rutile TiO2 with 1 Sr for Ti and 1 O vacancy in 16 formula units, lowest arrangement found, stress-free, space group Cm, the ideal rutile cell's axes a ≤ b by PBEsol on r2SCAN+rVV10 geometries (remark: not checked against measurements; the rutile cell is partly reconstructed; the rutile cell can't hold a distortion that may lower it) -> average a-axis dynamical effective charge of oxygen -2.81 e, average Born dynamical charge of O along b -2.81 e, mean Z*cc(O) -3.44 e
Ti-doped m-ZrO2 (P21/c), 6.25 cat% Ti, in-plane lattice fixed to the polar phase's (001) plane at +1% biaxial strain, most stable orientation of this phase, one Zr30Ti2O64 special quasirandom structure by HSE06 on r2SCAN+rVV10 geometries (remark: not checked against measurements) -> calculated band gap Eg (counting any defect levels) 4.71 eV
gas-phase reaction BiH2(OEt) → BiH + EtOH by ωB97M-V//PBE0-D3(BJ) (remark: not checked against measurements; spin-orbit coupling is treated only roughly) -> reaction enthalpy at 298 K 0.9 kJ mol⁻¹, G(products) − G(reactants) at 298 K and 1 bar -40 kJ mol⁻¹, G(products) − G(reactants) at 500 K and 1 bar -69 kJ mol⁻¹, G(products) − G(reactants) at 700 K and 1 bar -97 kJ mol⁻¹
zircon-type hafnium silicate, (V_O–H_i) defect complex, global-minimum configuration found for each charge state by DFT-HSE06 (remark: the supercell may bias an open shell's anisotropy; a doubtful electronic state; not checked against measurements) -> thermodynamic transition level ε(-1/-2) relative to the valence band maximum at a hydrostatic volumetric strain of -1.5% 6.092 eV, thermodynamic transition level ε(-1/-2) relative to the valence band maximum at a hydrostatic volumetric strain of +1.5% 5.934 eV, defect level E(-1/-2) − Ev, (001) biaxial strain of -2% 6.121 eV, defect level E(-1/-2) − Ev, (001) biaxial strain of +2% 5.892 eV, defect level E(-1/-2) − Ev in the most stable orientation, uniaxially stressed along [100] to -1% strain 6.054 eV, defect level E(-1/-2) − Ev in the most stable orientation, uniaxially stressed along [100] to +1% strain 6.006 eV
B20 CoSi(001) / 4 atomic planes of rock-salt TiN(001) / B20 CoSi(001) junction, layers given from bottom to top, coincidence supercell of 1:2:1 surface cells, strain ≤ 2.4%, close-packed directions rotated by 23° then 23° from one crystal to the next by DFT-r2SCAN (remark: this method missed its lab check; an idealized interface) -> work of adhesion, TiN and upper CoSi 2.04 J m⁻²
non-crystalline In–Ga–Zn oxide with [In]:[Ga]:[Zn] = 3:1:1, O atom (bonded to 4 In; 3.12 Å from the defect) at an O vacancy holding two H (charge 0; as two H on metals; the missing O was bonded to 3 In; nearest metals In at 2.0 Å, In at 2.2 Å, In at 2.5 Å, Zn at 2.6 Å and In at 3.6 Å) by HSE06 on r2SCAN geometries (remark: such values missed their lab check; a learned potential made the glass) -> C_Q(¹⁷O) 4.08 MHz
Al7InN8 [Cm], point defect Ir_Al, alloy with ordered site occupancy, 4b crystallographic site with 4 adjacent nitrogen atoms, 1.90 Å away on average by DD-RSH-CAM (remark: spin-orbit coupling matters here, and is left out; less sure for a partly filled d or f shell) -> (-/2-) CTL above the VBM 4.65 eV, (-/2-) CTL below the CBM 0.57 eV
cubic indium oxide, point defect Co_In, global-minimum configuration found for each charge state by DD-r2SCAN (remark: its two charges lie on unlike sites or axes; not checked against measurements) -> (0/-) CTL above the VBM 2.57 eV, d(ET − EV)/dp, 0/-1 level 28 meV/GPa, pressure derivative of the (0/-1) level depth below the conduction-band minimum 8 meV/GPa
W (tungsten) [Im-3m], C atoms randomly occupying interstitial sites, c = 3.0/100 per lattice site, no phonons, direction-averaged by PBEsol + Kubo-Greenwood (remark: not checked against measurements; spin-orbit coupling, which is left out, would probably raise it) -> ρ0 19.7 μΩ·cm, residual resistivity per unit defect concentration 6.6 μΩ cm per % of sites
P-doped silica glass (PSG, atomic P/Si = 1/8, Si32P4O74 supercell), reaction Si-O + NH3 → Si-NH2 + H-O of one molecule with one Si-O bond, 3 typical bonds, averaged by r2SCAN+rVV10 (remark: this method missed its lab check on reaction energies; the glass is a bond-switching model; at some sites the attacked bond doesn't fully break) -> energy of the product minus that of the free molecule plus the empty glass 0.80 eV
gaseous Au(OH), name: hydroxogold by binary-encounter-Bethe (BEB) theory on Hartree-Fock orbitals with an ωB97M-V threshold (remark: not checked against measurements; Hartree-Fock's electronic state may differ from DFT's) -> total electron-impact ionization cross section at 10 eV 0.0196 Å², total electron-impact ionization cross section at 12 eV 0.289 Å², total electron-impact ionization cross section at 15 eV 1.12 Å², total electron-impact ionization cross section at 20 eV 2.87 Å², total electron-impact ionization cross section at 30 eV 5.27 Å², total electron-impact ionization cross section at 50 eV 7.31 Å²
O dangling bond (backed by one Si) near the interface of SiO2 on Si(001), 3.8 Å into the amorphous SiO2 from interface 1, total charge 0, reaction: O-H → bare O + H on a nearby anion by DFT-r2SCAN (remark: one path at one site in one model; not checked against measurements) -> EFS − EIS 2.28 eV
free pair of neutral neon and copper atoms, lowest electronic state found, classical scattering, repulsive part of the potential, vs. center-of-mass energy by scalar-relativistic ωB97M-V (remark: not checked against measurements) -> momentum-transport cross section for collisions at 100 eV 2.58 Å², momentum-transport cross section for collisions at 300 eV 1.48 Å², momentum-transport cross section for collisions at 1000 eV 0.697 Å², momentum-transport cross section for collisions at 3000 eV 0.323 Å²
zinc blende Ga0.75Sc0.25N with In on 4.17% of the cation sites, stress-free, one quasi-random Ga34Sc12In2N48 cell by r2SCAN+rVV10 -> volume/cation 24.39 Å3
non-crystalline In–Ga–Zn oxide with [In]:[Ga]:[Zn] = 1:3:6, Ga atom (bonded to 4 O; 3.29 Å from the defect) at an O vacancy (charge +2; the missing O was bonded to 1 In and 2 Zn; nearest metals In at 2.1 Å, Zn at 2.3 Å, Zn at 3.0 Å, Ga at 3.3 Å and Zn at 3.4 Å) by HSE06 on r2SCAN geometries (remark: such values missed their lab check; a learned potential made the glass) -> ⁷¹Ga C_Q -14.5 MHz
SiO2(101) surface (α-cristobalite) bearing 4.9 OH/nm² as single silanols, reaction O-SiH2(NHtBu)* + H2O + H2O → O-SiH2(OH)* + tBuNH2 + H2O (co-reactant's ligand exchange; following O-H* + SiH2(NHtBu)2 → O-SiH2(NHtBu)* + tBuNH2; the grafted Si is bonded to one O of the surface), 1.63 nm² surface cell by r2SCAN+rVV10 -> bond distance of the new Si-O bond in the product state 1.64 Å
the aqueous cleavage of the In-O bond of In(OH)2(H2O)-OIn(OH)2(H2O) (a cluster model of In2O3) by HF2⁻ with NH4⁺, 3 further explicit waters, etchant at 1 mol/L, its parts already together, a path on which the metal first binds the new group by B3LYP-D4/C-PCM (remark: this method missed its lab check; rough, as its top isn't a saddle; the metal has fewer neighbors than in many solids, so may react far more easily than its film; the metal may hold too few waters; ωB97M-V's barriers on metals are below measured ones; forms with a further bridge, which can be much lower, were left out) -> Gibbs energy change at 25 °C on going from the structure at the foot of the ωB97M-V barrier to the one at its top 32.3 kJ mol⁻¹
stack of pseudomorphic Ge on Si(001), the stack's interface 2 by HISS (remark: not checked against measurements) -> conduction band offset (CBM of Si less that of Ge) -0.29 eV
In-Ga-O in the amorphous phase (In:Ga at. ratio 1:5), O atom (bonded to 1 In and 2 Ga at 1.87 to 2.11 Å) (the higher in coupling of 2 such), undefected host, quenched structure no. 1 by LAK on r2SCAN geometries (remark: such values missed their lab check; a learned potential made the glass) -> C_Q(¹⁷O) 4.94 MHz
m-HfO2(-111) fluorinated to 18.3 F per nm², reaction Hf(acac)2* + F* + Sn(acac)2(g) → Hf(acac)3* + SnF(acac)(g) at a top Hf atom (originally bonded to already come out onto the surface, 6.3 Å from its site, and has 6 F), rebuilt surface, 1.31 nm² simulation cell by HSE06-D3(BJ)//r2SCAN+rVV10 (remark: not checked against measurements; crowded by its periodic images; the surface has many rebuilt forms, and lower ones may exist; the surface is metastable, as it has a lower form) -> energy change on ligand uptake -0.38 eV
Al2O3 (alumina), Al primary knock-on atom (PKA), corundum lattice, primary knock-on atom with 6 bonds to O, 190-atom simulation cell at 0 K, initial velocity along [1 -0.81 -0.19 -0.49], 39° off the direction of a bond partner, impact parameter 0.7 Å for the Al atom 3.1 Å ahead, one run at a recoil energy of 56.3 eV by r2SCAN molecular dynamics -> displacement of the primary knock-on atom from its lattice site at 3.37 fs 0.67 Å, displacement of the primary knock-on atom from its lattice site at 5.09 fs 0.98 Å, displacement of the primary knock-on atom from its lattice site at 7.52 fs 1.40 Å, displacement of the primary knock-on atom from its lattice site at 10.82 fs 1.92 Å, displacement of the primary knock-on atom from its lattice site at 16.24 fs 2.53 Å, displacement of the primary knock-on atom from its lattice site at 24.61 fs 2.87 Å
CH2CH* + O* -> CH2C* + OH* on Ru (10-15) by harmonic transition-state theory on rev-vdW-DF2 (remark: this method missed its lab check on barriers) -> base-10 logarithm of the per-site forward rate constant in s⁻¹ at 200 °C and unit coverages -0.7, base-10 logarithm of the per-site forward rate constant in s⁻¹ at 300 °C and unit coverages 1.8, base-10 logarithm of the per-site forward rate constant in s⁻¹ at 400 °C and unit coverages 3.5, log10 of the reverse rate coefficient in s⁻¹ per surface site at 300 °C, for unit coverages of the reacting species -0.6
wurtzite AlN in which Zn replaces 2.08% of the cations and O replaces 2.08% of the anions, stress-free, Al47ZnN47O SQS supercell, one configuration by DFT (LDA) -> open-circuit LA velocity along c, vL^D 10.85 km s⁻¹
pristine Al(111) surface, reaction SiMe3(NMe2) → SiMe3* + NMe2* (dissociative adsorption), 1.10 nm² surface cell by RPBE//r2SCAN+rVV10 (remark: not checked against measurements) -> E_ads before reaction (negative = bound) 0.43 eV, energy of the product relative to the separated reactants 0.96 eV
OSG (SiCOH) with one methyl group per three Si atoms (modeled as Si30C10O55H30), reaction Si-O + H2 → Si-H + H-O of one molecule with one Si-O bond, lowest value found among bonds of this type by r2SCAN+rVV10 (remark: barely checked against measurements; the glass is a bond-switching model; probably about 0.2 eV too low, to judge by coupled cluster on molecules) -> barrier height ΔE‡ relative to the infinitely separated molecule and glass 2.11 eV
ZrN (zirconium nitride) [Fm-3m], point defect Cl_i, most stable site, Cl takes a site of N and pushes that atom out, Cl next to 4 N and 6 Zr, host N displaced off the lattice sites, Cl taken from HCl with release of H2 by RPBE on rescaled r2SCAN geometries (remark: not checked against measurements; the small cell strains the interstitial, raising its energy) -> E_sol (no ZPE) 7.54 eV, zero-point-corrected dissolution energy (zero-point term from r²SCAN) 7.56 eV
α-silicon nitride, point defect Ca_Si, 6c site, 4-fold coordinated by nitrogen, average site–N distance 1.74 Å by DFT-r2SCAN (remark: this charge state isn't settled) -> Bader charge of the Ca atom in charge state +4 1.59 e, Bader charge of the Ca atom in charge state +2 1.54 e, Bader charge of the Ca atom in charge state -2 1.50 e
Si→Rh substitution (Si in place of Rh) at the Σ3 (111)[1-10] symmetric tilt GB in CsCl-structure RhAl, areal solute density 1/0.61 nm⁻² by DFT-r2SCAN (remark: not checked against measurements; the fracture surfaces are metastable) -> Rice-Wang strengthening energy per solute atom (positive = strengthening, negative = embrittling), solute in its most stable site on either fracture surface -1.31 eV, change in work of separation per unit area (solute at its most stable site on either fracture surface) -0.34 J m⁻², FS segregation energy of the solute from a substitutional site in bulk RhAl, minimum-energy site on either fracture surface (negative = bound) -3.58 eV
bare Cu(111), trimethylaluminium adsorbed, 0.88 nm² cell by r2SCAN+rVV10 -> Δμz of the cell on adsorption, with z along the outward normal and positive meaning positive end outward 0.19 e Å, Φ(with adsorbate) − Φ(without adsorbate) -0.39 eV, ZPE correction to the adsorption energy 0.01 eV, ΔS_ads (harmonic, 250 °C, 1 bar) -169 J/(mol K)
a free-standing (211) film of 4 cation layers cut from antipolar orthorhombic (Pbca) HfO2, indexed on a 10.0 × 5.2 × 5.0 Å cell, bare by r2SCAN+rVV10 (remark: this method missed its lab check) -> cation interlayer relaxation Δd_1,2 vs. bulk (counted from the surface inward, top and bottom averaged) 0.3 %, cation interlayer relaxation Δd_2,3 vs. bulk (counted from the surface inward, top and bottom averaged) 0.3 %
amorphous In-Ga-Zn oxide (In:Ga:Zn = 1:1:2), Zn atom (bonded to 4 O; 3.28 Å from the defect) at an O vacancy (charge 0; the missing O was bonded to 2 In and 2 Zn; nearest metals Zn at 1.7 Å, In at 2.2 Å, In at 2.6 Å, Zn at 3.0 Å and Ga at 3.1 Å) by DFT-r2SCAN (remark: not checked against measurements; a learned potential made the glass; with the core hole its sign may differ) -> ΔEB(Zn 1s, initial state) with respect to the pristine-film Zn average 0.46 eV, Zn 1s BE shift (initial state only, same atom, defective minus pristine) 0.41 eV
single Mo atom on freestanding 1H-TaS2 monolayer with one S vacancy in the top S layer by rev-vdW-DF2 (remark: not checked against measurements) -> Eb for penetration through the sheet, from the most stable site 2.23 eV